Al(C2H5)3 adsorbed on Al-terminated RuAl(100) precovered with 1.9 chd per nm², 1.61 nm² cell, chd: 1,3-cyclohexadiene | r2SCAN+rVV10//rev-vdW-DF2 (remark: the same calculation in rev-vdW-DF2 missed its lab check on clean surfaces; the clean surface's cell may differ in width) | E_ads − E_ads(clean surface), positive if weaker -0.05 eV
SiH₃N(CH₃)₂* → SiH₂N(CH₃)₂* + H* on Cl-precovered, Si-terminated TaSi₂(10-12) (7.9 Cl/nm²), in-plane cell area 1.53 nm² | r2SCAN+rVV10//rev-vdW-DF2 (remark: the same calculation in rev-vdW-DF2 missed its lab check on clean surfaces' barriers; the layer has a lower arrangement that the search missed; the surface itself rearranges; the layer rearranges into a higher form than its reference, and a lower one may exist; may include a further rebuilding of the surface; any barrier to entering the layer is left out) | transition-state energy relative to the gas-phase reactant -0.53 eV